Crystal, Case, Method, Remark, "Highest harmonic wavenumber of the defect's atoms, with the host held [cm-1]", Bader charge of that Cl [e]
"chlorine-on-oxygen substitutional defect in InGaZnO₄ (amorphous, 270 K/ps cooling)", "charge -1, as a chloride ion, with two electrons trapped near it, with Cl bonded to Ga at 2.26 Å, Zn at 2.47 Å, Zn at 2.81 Å", r2SCAN, a learned potential made the glass; in a larger cell the conduction band may take its electrons, 285, -0.66